Within r2SCAN+rVV10, an F atom (bonded to C; one of 6 alike) of intact adsorbed hexafluoroacetylacetone (enol) on bare Pd(111) (coverage 0.95 per nm²) is found to have an interatomic distance between bonded F and C atoms of 1.35 angstrom and a height above the topmost non-hydrogen atom of the adsorbate-free surface of 2.9 angstrom.